| compound | space group | case | theory | result |
|---|---|---|---|---|
| WRu3Ge4 | R3 | - | GGA-PBEsol | density of states within about 0.4 eV of the Fermi level 0.614 states/eV per atom |
| In4GaP3As2 | Imm2, #44 | - | HSEsol | calculated smallest direct gap 0.871 eV |
| SiTe | Cmc21, #36 | isolated sheet, layer count 1 | HSE06+D3 | ionization potential 4.87 eV |
| Mg2AgGaSe2S2 | Fmm2, #42 | - | DFT-LDA | onset of strong absorption (10 per μm) 2.709 eV; reflectance at 589 nm 23.59 %; refractive index at 589 nm 2.877; extinction coefficient at 589 nm 0.175; refractive index at 193 nm 2.371; extinction coefficient at 193 nm 1.929 |